First-principles data

Within r²SCAN, the (10-14) face of hexagonal tungsten nickel phosphide (WNiP₂) (space group P6₃/mmc) (top layer P, then P and W₂Ni₂) is found to have a surface energy per unit area of 1.6 J m⁻².